crystal & symmetry & case & method & result \\
\hline
Pb7Se3Te4 & R-3m, #166 & ε_[0001] = +1.6%, uniaxial & GFN1-xTB (tight binding) & atomic volume 28.3 A^3/atom \\
yttrium scandium zinc nitride (YSc2ZnN) & P4/mmm, #123 & - & LDA+U+SOC & calculated band gap Eg 0.00 eV \\